Simulation summary

Crystal  Case  Functional  Magnitude of the imaginary frequency at the transition state [1/cm]  Interatomic distance of the breaking hydrogen-hydrogen bond in the transition structure [angstrom]  Transition-state Rh-C bond length (bond being broken) [angstrom]  C-H distance of the forming bond at the TS [angstrom]  Rh-H distance of the forming bond at the TS [angstrom]
gas-phase reaction Rh(allyl)(chd) + H2 → RhH(chd) + propene  chd: 1,3-cyclohexadiene  PBE0-D3(BJ)  1224  0.998  3.249  1.504  1.732